Computed values

| formula | symmetry | system | functional | ionisation energy [eV] |
|---|---|---|---|---|
| Lu2S3 | R-3c | (0001) surface, 6.0 Å film | DFT-LDA | 4.90 |